First-principles data

formula, space group, system, theory, carbon-13 contact hyperfine coupling [MHz], b(¹³C) (where A∥ = a + 2b) [MHz], spin density integrated over the atom's Voronoi cell [electrons], p-projected spin magnetization within the atom's PAW sphere [electrons]
4H-SiC, P63mc, "Sc on Si's site next to interstitial F, 4H polytype, charge +1, spin 1/2, on the quasi-cubic site of Si, about Cs symmetry, nucleus: C with 3 Si at 1.82 to 1.85 Å and 1 Sc at 2.06 Å, 3.69 Å from the atom with the most spin, mean of 2 alike", HSE06, 2.30, 3.26, 0.029, 0.017